hydroxylated monoclinic HfO2(-111), with 2.3 terminal OH and 2.3 bridging OH per nm², Hf atom (in C11H13Hf; bonded to 11 C, and to O of the surface) of the adsorbed product of the step O-H* + HfCp2Me2 → O-Hf(C5H5)2Me* + CH4, coverage 0.76 per nm² / PBEsol ΔSCF on r²SCAN+rVV10 geometries (remark: its lab check passed, but had no case like this; its calibration, in a metal, may not carry over; the product may have lower forms; less sure for a transition metal in a compound) / Hf 4f7/2 core-level binding energy (CLBE, from the surface's pre-adsorption vacuum level, aligned to one measured peak): 20.41 eV